According to PET-OMAD-S (machine-learned potential), Pt3Cd3Sn2 (space group Pm) (+3% strain applied along the [001] axis) has an elastic strain energy of 1.019 meV/atom and a uniaxial tensile stress (negative in compression) of 0.578 GPa. At the MACE-MPA-0 (machine-learned potential) level, VAlO3 (space group R32) (+2% uniaxial strain along [11-20]) shows an elastic strain energy of 2.641 meV/atom and a uniaxial tensile stress (negative in compression) of 4.408 GPa. According to PET-OMat-S (machine-learned potential), CdZn2SeTe2 (space group Cm) ((010) in-plane biaxial strain of +2.4%, no out-of-plane cell relaxation) has an elastic strain energy of 10.24 meV/atom and a half-trace of the in-plane stress tensor (compression negative) of 2.191 GPa. At the PBE level, zinc-blende HfC (+3% strain applied along the [001] axis) shows an elastic strain energy of 2.351 meV/atom and a uniaxial tensile stress (negative in compression) of 1.930 GPa.